Computed values

Q: What does HISS+SOC give for BiSnInAu3 [R3]?
A: The computed E_gap is 0.0 eV.

Task: estimate the AM05 result for CoNb2 [I4/mcm] (biaxially strained by +3% in the (110) plane).
Answer: computed E_gap 0.0 eV